Computed values

When Sr2AgHgBi2 [P3m1] (+1.5% biaxial strain in the (0001) plane) is calculated with r2SCAN meta-GGA, the V/N is 32.2 Å³ per atom.
When C4I4S3 [P-1] is calculated with DFT-LDA, the calculated minimum vertical band gap is 0.765 eV.